Calculated properties

| compound | case | functional | remark | ¹⁷O quadrupolar coupling constant C_Q [MHz] | η_Q |
|---|---|---|---|---|---|
| InGaZnO4 (amorphous, low density, 5.24 g/cm³) | O atom (bonded to 2 In and 2 Zn; 2.79 Å from the defect) at interstitial H (charge -1; as H on metal; nearest metals Ga at 1.6 Å, Zn at 2.4 Å, Zn at 2.4 Å, Zn at 2.8 Å and In at 3.0 Å) | r2SCAN | such values missed their lab check; a learned potential made the glass; usually not the lowest form at this charge | -1.80 | 0.73 |